DFT results

crystal  system  theory  average interatomic distance in the bonds that stretch [angstrom]  Cartesian spring constant between the bonded atoms along the internuclear axis [eV/Å²]  share of the assigned vibration in the band [%]
OH-terminated α-cristobalite SiO₂(101) with 4.9 single Si-OH groups per nm²  band of the Hf-O stretch of OH bonded to Hf (mixed with the bend of OH bonded to Hf; the lower in wavenumber of 2 such; 2 modes per cell) at the reacting site before the step Hf-O-H* + HfCl4 → Hf-O-HfCl3* + HCl (earlier: HfCl4 binds at O-H and loses Cl as HCl, then H2O replaces the grafted group's Cl with OH, releasing HCl (three times)), simulation cell of 1.6 nm²  r²SCAN+rVV10  2.016  15.1  61